First-principles data

* P$\bar{6}$m2 WC(10$\bar{1}$0) covered by P6$_{3}$/mmc Tb(10$\bar{1}$0): r²SCAN+rVV10 work of separation 4.17 J/m², shortest distance across 2.43 Å, contact potential -2.07 eV
* R$\bar{3}$m CaUO$_{4}$(01$\bar{1}$2) covered by Cmc2$_{1}$ K$_{2}$Se$_{3}$(110): r²SCAN+rVV10 work of separation 0.446 J/m², shortest distance across 2.55 Å, interface dipole -0.402 eV
* F$\bar{4}$3m AlAs(110) covered by Fm$\bar{3}$m NiO(100), coincidence cell 2: r²SCAN+rVV10 work of separation 0.978 J/m², shortest distance across 1.82 Å, interface dipole -1.16 eV
* I4$_{1}$/amd Sn(100) covered by Fd$\bar{3}$m NdPt$_{2}$(100): r²SCAN+rVV10 work of separation 2.30 J/m², shortest distance across 2.67 Å, contact potential 0.282 eV